First-principles data

InNb3O6 in P21 / r²SCAN / net magnetic moment μ 0.00 Bohr magnetons per atom
monoclinic ordered CoGe0.5Si0.5 in P2_1 / r²SCAN / incompressibility 209 GPa
orthorhombic Hf2TiN4 in Pnma / r²SCAN / E_f -1.78 eV per atom
trigonal ordered Sn2.8Si3.2Bi in P-3, spin-paired calculation / r²SCAN / E_f 0.10 eV per atom